Calculated properties

Formula & Case & Theory & Remark & Result \\
\hline
amorphous Ga-Zn oxide (Ga:Zn = 2:1) & O atom (bonded to 2 Ga and 1 Zn; 2.78 Å from the defect) at an O vacancy (charge 0; the missing O was bonded to 2 Ga and 1 Zn; nearest metals Ga at 1.5 Å, Ga at 1.7 Å, Zn at 2.6 Å, Zn at 3.2 Å and Ga at 3.6 Å) & LAK on r2SCAN geometries & such values missed their lab check; a learned potential made the glass & quadrupole coupling C_Q of ¹⁷O 5.43 MHz \\
amorphous Ga-Zn-O with Ga:Zn = 5:1 & O atom (bonded to 2 Ga and 1 Zn; 3.90 Å from the defect) at interstitial H (charge -1; as a hydroxyl; nearest metals Ga at 2.3 Å, Zn at 2.4 Å, Ga at 2.6 Å, Ga at 3.1 Å and Zn at 3.2 Å) & HSE06 on r2SCAN geometries & such values missed their lab check; a learned potential made the glass; metals trap two of the electrons & quadrupole coupling C_Q of ¹⁷O 5.54 MHz \\
amorphous In-Ga-O with In:Ga = 1:2 & O atom (bonded to 3 Ga; 2.58 Å from the defect) at an O vacancy holding two H (charge 0; as two H on metals; the missing O was bonded to 2 Ga; nearest metals Ga at 1.7 Å, Ga at 1.9 Å, Ga at 2.6 Å, In at 3.4 Å and In at 3.5 Å) & r2SCAN & such values missed their lab check; a learned potential made the glass; includes a lasting rearrangement of the glass & quadrupole coupling C_Q of ¹⁷O 4.70 MHz; field-gradient asymmetry η 0.76 \\